First-principles data

With optB88-vdW, we obtain for ZrMo3Se3Te5 (space group Pm) a density of states within about 0.4 eV of the Fermi level of 0.467 states/eV per atom.

Calculations on LiAlTaP3 (space group Ama2) with PBE (remark: doubtful: the average over energy may be far from the value at the Fermi level itself, and can even change the other way) yield a density of states within about 0.4 eV of the Fermi level of 0.288 states/eV per atom.

With PBE, we obtain for Fe8Co7Ni (space group P4/mmm) (remark: doubtful) a density of states within about 0.4 eV of the Fermi level of 0.806 states/eV per atom and a spin polarisation near the Fermi level of -60.54 %.

With PBE, we obtain for Ir5Pd3Pb2Ge2 (space group Pmm2) (at 4.5 GPa) a density of states within about 0.4 eV of the Fermi level of 0.619 states/eV per atom.

Calculations on TaC (tantalum(IV) carbide) (space group P3m1) (at 8 GPa) with PBE yield a density of states within about 0.4 eV of the Fermi level of 0.386 states/eV per atom.

With LDA, we obtain for Co2Ni3Si10 (space group C2/m) (under biaxial strain of -1% in the (001) plane) a density of states within about 0.4 eV of the Fermi level of 0.183 states/eV per atom.

With PBEsol, we obtain for Hf2ZrTi3N6 (space group Cm) (under biaxial strain of -1% in the (001) plane) a density of states within about 0.4 eV of the Fermi level of 0.360 states/eV per atom, an energy relative to the unstrained cell of 3.771 meV/atom and a mean in-plane stress, positive in tension of -5.506 GPa.

Calculations on Ni2CuSn (space group P4/mmm) (67% unlike-species pairs, P4/mmm ordering) with PBEsol yield a density of states within about 0.4 eV of the Fermi level of 0.565 states/eV per atom.